Formula, Space group, System, Method, Remark, Only stable charge [e]
Y3Al5O12 garnet, -, "Er_Al defect, substitutional site 16a, coordination number 6 with O ligands, mean bond length at the site 1.92 Å", r²SCAN with HSE06 band edges, -, 0.00
monoclinic BiSbTe3, "P2/m, #10", "Sc_Bi defect, ordered alloy", r²SCAN+rVV10 with HSE06 band edges, this method missed its lab check, 0.00
luzonite-type Ga3AlAs4, -, "Sc_Al defect, ordered alloy", DFT-HSE06, -, 0.00
tetragonal Al2SbAs, "P-4m2, #115", "P_Sb defect, ordered alloy", DD-RSH-CAM, -, 0.00
wurtzite zinc(II) oxide, "P63mc, #186", Cd_Zn defect, DD-RSH-CAM, a charge may not be stable; a further charge may be stable, 0.00
In3AlAs4, P-43m, "Bi on As's site, an ordered alloy", r²SCAN+rVV10 with HSE06 band edges, -, 0.00
MgZn7Se8, F-43m, "Mn on Mg's site, an ordered alloy", r²SCAN with HSE06 band edges, a further charge may be stable; this method missed its lab check, 0.00
gamma-InSe, R3m, "Te on Se's site, on the 3a site with 3 In neighbours at a mean 2.65 Å", r²SCAN+rVV10 with HSE06 band edges, -, 0.00
ferroelectric LN, "R3c, #161", Ta_Nb defect, r²SCAN with HSE06 band edges, a further charge may be stable, 0.00
cubic Ga7AlAs8, "F-43m, #216", "B_Al defect, ordered alloy", DFT-HSE06, -, 0.00
InAl3As4, P-43m, "Sc on Al's site, an ordered alloy", r²SCAN with HSE06 band edges, -, 0.00
rhombohedral lanthanum aluminum oxide, -, Ga_Al defect, DD-RSH-CAM, a further charge may be stable, 0.00